Calculated properties

Q: What does rigid-ion Morse (force field) give for the tetragonal MgZnO$_2$(001) surface in I4$_1$/amd, #141 (film thickness 10.6 Å)?
A: The E$_{surf}$ is 1.1 J/m².

Q: What does SevenNet-0 (machine-learned potential) give for the orthorhombic BaH$_2$TeO$_2$F$_4$(100) surface in Pmn2$_1$, #31 (film thickness 4.1 Å)?
A: The E$_{surf}$ is 0.2 J/m².

Q: What does GGA-PBEsol give for the trigonal CaAu$_2$AgAl$_2$(11-20) surface in P-3m1, #164 (film thickness 11.1 Å)?
A: The E$_{surf}$ is 1.1 J/m².

Task: estimate the LDA result for the cubic Co$_3$Ni(111) surface in Pm-3m, #221 (film thickness 8.0 Å) (remark: doubtful: it includes the strain energy of another functional's geometry).
Answer: E$_{surf}$ 3.0 J/m²

Task: estimate the GGA-PBEsol result for the orthorhombic Sr$_2$MgSb$_2$(100) surface in Cmc2$_1$, #36 (film thickness 9.5 Å).
Answer: E$_{surf}$ 0.8 J/m²

Q: What does HSE06 give for the (101) surface of Ca3Al2O6 in I4/mmm (3.6 Å film)?
A: The E$_{surf}$ is 1.0 J/m².

Q: What does MACE-MPA-0 (machine-learned potential) give for the (100) surface of Ag3Sn in Imm2 (6.3 Å film)?
A: The E$_{surf}$ is 0.6 J/m².

Q: What does optB88-vdW give for the (110) surface of GaInAs2 in Pmc21 (3.6 Å film) (remark: doubtful: it includes the strain energy of another functional's geometry)?
A: The E$_{surf}$ is 0.5 J/m².

Q: What does GGA-PBEsol give for the orthorhombic TlCuZrSe$_3$(110) surface in Cmcm, #63 (film thickness 7.4 Å)?
A: The E$_{surf}$ is 0.5 J/m².

Q: What does LDA give for the orthorhombic hafnium dioxide(010) surface in Pbcn, #60 (film thickness 11.4 Å) (remark: doubtful: it includes the strain energy of another functional's geometry)?
A: The E$_{surf}$ is 1.7 J/m².

Task: estimate the GGA-PBEsol result for the monoclinic Pd$_5$Ag$_2$(001) surface in C2/c, #15 (film thickness 3.6 Å).
Answer: E$_{surf}$ 1.7 J/m²

Task: estimate the r²SCAN result for the tetragonal CaPb(110) surface in P4/mmm, #123 (film thickness 12.6 Å).
Answer: E$_{surf}$ 0.5 J/m²

Task: estimate the GGA-PBEsol result for the orthorhombic Nb$_5$Bi(100) surface in Cmmm, #65 (film thickness 9.2 Å).
Answer: E$_{surf}$ 1.9 J/m²

Q: What does r²SCAN+rVV10 give for the tetragonal VFeGa(110) surface in I4mm, #107 (film thickness 18.1 Å)?
A: The E$_{surf}$ is 2.2 J/m².

Q: What does HISS give for the (110) surface of Na5H4F in C2/m (9.5 Å film) (remark: doubtful: it includes the strain energy of another functional's geometry)?
A: The E$_{surf}$ is 0.6 J/m².

Task: estimate the MACE-MPA-0 (machine-learned potential) result for the (100) MgAuCu2 surface in I4/mmm (5.8 Å thick).
Answer: E$_{surf}$ 1.0 J/m²

Q: What does HSE06 give for the rhombohedral NbAu$_2$Ag(11-20) surface in R3m, #160 (film thickness 7.3 Å) (remark: doubtful: it includes the strain energy of another functional's geometry)?
A: The E$_{surf}$ is 1.3 J/m².

Q: What does LDA give for the rhombohedral Pd$_2$AuBi$_4$(10-11) surface in R-3m, #166 (film thickness 3.9 Å) (remark: doubtful: it includes the strain energy of another functional's geometry)?
A: The E$_{surf}$ is 0.6 J/m².

Task: estimate the GGA-PBEsol result for the tetragonal ZrW$_4$Mo$_5$(110) surface in P4/mmm, #123 (film thickness 4.5 Å).
Answer: E$_{surf}$ 3.0 J/m²

Task: estimate the HISS result for the orthorhombic MgNb$_2$S$_4$(001) surface in Pnnm, #58 (film thickness 8.4 Å) (remark: doubtful: it includes the strain energy of another functional's geometry).
Answer: E$_{surf}$ 1.6 J/m²

Task: estimate the EAM (force field) result for the (10-10) surface of Fe2PtNi in R-3m (5.3 Å film).
Answer: E$_{surf}$ 2.3 J/m²

Q: What does HISS give for the monoclinic La$_2$WMoC$_3$(010) surface in Cm, #8 (film thickness 8.5 Å) (remark: doubtful: it includes the strain energy of another functional's geometry)?
A: The E$_{surf}$ is 1.6 J/m².

Q: What does r²SCAN give for the tetragonal TaNb$_2$Si$_2$(100) surface in P4/mbm, #127 (film thickness 6.7 Å)?
A: The E$_{surf}$ is 2.7 J/m².

Q: What does HISS give for the trigonal Ta$_2$Nb$_2$CN(11-20) surface in P3m1, #156 (film thickness 4.7 Å) (remark: doubtful: it includes the strain energy of another functional's geometry)?
A: The E$_{surf}$ is 3.4 J/m².

Task: estimate the HSE06 result for the (100) surface of FePdP in P4/nmm (7.2 Å film) (remark: doubtful: it includes the strain energy of another functional's geometry).
Answer: E$_{surf}$ 0.0 J/m²

Q: What does GGA-PBEsol give for the trigonal BaRhBiO$_6$(11-20) surface in P312, #149 (film thickness 10.8 Å)?
A: The E$_{surf}$ is 0.6 J/m².

Q: What does PET-MAD-S 1.6+D3(BJ) (machine-learned potential) give for the trigonal MgCd$_2$STe$_2$(11-20) surface in P3m1, #156 (film thickness 8.8 Å)?
A: The E$_{surf}$ is 0.4 J/m².

Q: What does bond-order (force field) give for the orthorhombic CdZn$_2$Te$_3$(010) surface in Imm2, #44 (film thickness 13.2 Å)?
A: The E$_{surf}$ is 0.7 J/m².

Q: What does PET-OMAD-S (machine-learned potential) give for the tetragonal SrPt$_2$ZnGe(100) surface in I-4m2, #119 (film thickness 6.5 Å)?
A: The E$_{surf}$ is 1.0 J/m².

Task: estimate the r²SCAN result for the (0001) surface of Ti4Al3 in P63/m (9.0 Å film).
Answer: E$_{surf}$ 1.9 J/m²

Task: estimate the r²SCAN result for the orthorhombic TaSi$_2$C$_3$(010) surface in Cmc2$_1$, #36 (film thickness 8.5 Å).
Answer: E$_{surf}$ 2.3 J/m²

Task: estimate the r²SCAN result for the (010) surface of Ni3Sb2As2 in P21/c (6.4 Å film).
Answer: E$_{surf}$ 0.9 J/m²